crystal	space group	theory	remark	result
TiSn3S7Se	R3m	DFT-r2SCAN	doubtful	hole conductivity effective mass (directional harmonic mean) 0.953 m_0
tetragonal Ni2RuY3	P4/mmm	DFT-r2SCAN	-	min. optical phonon freq. at Γ (imag. as negative) 66.53 cm⁻¹